Computed values

Q: What does transition-state theory on ωB97M-V//r²SCAN+rVV10 give for tetrakis(dimethylamido)hafnium adsorbed on a full inhibitor layer of aniline (bound by aniline + OH* → C6H6N* + H2O; 4.6 per nm²), less one molecule per cell, on monoclinic HfO₂(1̄11) hydroxylated to 2.3 OH/nm² at terminal sites and 2.3 OH/nm² at bridging sites (supercell area 1.31 nm², p_gas = 10 Pa) (remark: not checked against measurements; with estimated vibrations)?
A: The lg θ_eq for molecular adsorption at 250 °C, with no reactions considered is -7.7.